First-principles data

| Crystal | Space group | System | Method | Néel temperature from linear-response theory [K] |
|---|---|---|---|---|
| orthorhombic Ba2Pb2CuFeO6 | Pnc2 | transition: Néel | r²SCAN+U linear response, Monte Carlo | 257 |